Calculated properties

[HISS] Ta3W5 (#229): DOS within ~0.4 eV of EF = 0.484 states/eV per atom
[PBEsol] Hf3FeRh2 (#123): DOS within ~0.4 eV of EF = 0.753 states/eV per atom, spin polarization around the Fermi energy = 14.37 %, maximum atom-resolved spin moment = 0.959 μ_B